Calculated properties

A neutral C-on-N antisite (site 2 of 2) in C1 Hf4 N3 (Cmmm, #65) (32-atom simulation cell, with respect to the elemental phases) was studied in PET-MAD-S 1.6 (machine-learned potential), where its formation energy equals 1.3 eV.
A neutral Ti vacancy in TiNbSiGe (Cm) (32-atom cell, from the pure elements) was studied in r2SCAN, where its formation energy equals 2.2 eV.
A neutral S-on-Se antisite in S3 Se1 Ta1 W1 (P3m1, #156) (24-atom simulation cell, with respect to the elemental phases) was studied in PBE (remark: doubtful: it includes the strain energy of another functional's geometry), where its formation energy equals -0.5 eV.
Within r2SCAN, a neutral As-on-Sb antisite (site 2 of 5) in As2 Ga6 In1 Sb5 (R3m, #160) (42-atom simulation cell, with respect to the elemental phases) is found to have a formation energy of -0.3 eV.
Neutral interstitial Cl in alpha-CsCl (Cl-rich case, periodic cell with 32 atoms) was studied in PBEsol, where its formation energy equals 1.2 eV.
Within vdW-DF-cx, the neutral Co vacancy in shandite Co3Sn2S2 (28-atom simulation cell, with respect to the elemental phases) (remark: doubtful: it includes the strain energy of another functional's geometry) is found to have a formation energy of 0.5 eV.
Within PET-OMat-S (machine-learned potential), a neutral Ga-on-P antisite in zinc blende GaP (P-rich case, periodic cell with 32 atoms) is found to have a formation energy of 3.4 eV.
A neutral C vacancy (4-fold site) in Ga4C3 (R-3m) (28-atom cell, C-rich) was studied in PET-MAD-S 1.6 (machine-learned potential), where its formation energy equals 0.6 eV.
The neutral N vacancy (site 2 of 4) in Al2 Ga1 N6 Sc3 (R3, #146) (24-atom simulation cell, with respect to the elemental phases) was studied in SevenNet-l3i5+D3(BJ) (machine-learned potential), where its formation energy equals 4.4 eV.
A neutral Ge vacancy in HfTiGe2O8 (Immm) (36-atom cell, from the pure elements) was studied in PBEsol, where its formation energy equals 11.1 eV.
A neutral Sn-on-Ge antisite (site 2 of 4) in ordered Sn0.2Ge0.8Te (Cm, #8) (30-atom simulation cell, with respect to the elemental phases) was studied in revTPSS (remark: doubtful), where its formation energy equals -0.3 eV.
Within MACE-MPA-0 (machine-learned potential), the neutral K vacancy in Hg1 K1 Sb1 (P63/mmc, #194) (24-atom simulation cell, with respect to the elemental phases) is found to have a formation energy of 1.5 eV.
A neutral Al-on-Au antisite in Al2 Au1 (I4/mcm, #140) (Au-rich case, periodic cell with 24 atoms) was studied in PBE+D3 (remark: doubtful: it includes the strain energy of another functional's geometry), where its formation energy equals 0.8 eV.
The neutral O vacancy (next to 3 Cd and 1 Zn) in Cd1 O3 Zn2 (P63mc, #186) (48-atom simulation cell, with respect to the elemental phases) was studied in r2SCAN+D3(BJ)-ATM, where its formation energy equals 2.3 eV.
Within vdW-DF-C09, the neutral Se vacancy (site 1 of 2) in Nb1 Se2 (P63/mmc, #194) (Nb-rich case, periodic cell with 36 atoms) (remark: doubtful: it includes the strain energy of another functional's geometry) is found to have a formation energy of 1.1 eV.
Within PET-OMat-S (machine-learned potential), the neutral Si vacancy (site 3 of 10) in Ge1 Si5 (P3m1, #156) (Si-rich case, periodic cell with 48 atoms) is found to have a formation energy of 3.2 eV.
Within MACE-MPA-0 (machine-learned potential), the neutral S vacancy (site 2 of 4) in Ga4 Hg1 S8 Zn1 (P1, #1) (28-atom simulation cell, with respect to the elemental phases) is found to have a formation energy of 2.7 eV.
The neutral O vacancy (site 5 of 6) in ordered Hf0.25Zr0.75O2 (Pmm2, #25) (24-atom simulation cell, with respect to the elemental phases) was studied in PBE (remark: doubtful: it includes the strain energy of another functional's geometry), where its formation energy equals 5.7 eV.
A neutral Mo vacancy in MoSSe (Pnma) (24-atom cell, from the pure elements) was studied in r2SCAN+D3(BJ)-ATM (remark: doubtful: it includes the strain energy of another functional's geometry), where its formation energy equals 5.8 eV.
Within MACE-MPA-0 (machine-learned potential), the neutral Ta vacancy in ordered Ta0.25Nb0.75N (C2, #5) (32-atom simulation cell, with respect to the elemental phases) is found to have a formation energy of 2.3 eV.
The neutral Ta vacancy in K3 Nb1 O9 Ta2 (P-3m1, #164) (30-atom simulation cell, with respect to the elemental phases) was studied in MACE-MPA-0+D3(BJ) (machine-learned potential), where its formation energy equals 17.0 eV.
Within PBEsol, the neutral In vacancy in In1 N4 Sc2 Y1 (I-4m2, #119) (32-atom simulation cell, with respect to the elemental phases) (remark: doubtful: it includes the strain energy of another functional's geometry) is found to have a formation energy of 4.5 eV.
The neutral Ga vacancy in Al1 Ga1 N3 Sc1 (Imm2, #44) (30-atom simulation cell, with respect to the elemental phases) was studied in LDA (remark: doubtful: it includes the strain energy of another functional's geometry), where its formation energy equals 5.4 eV.
Within PBE, the neutral Nb vacancy in Nb1 Si2 (P3212, #153) (Si-rich case, periodic cell with 27 atoms) is found to have a formation energy of 2.2 eV.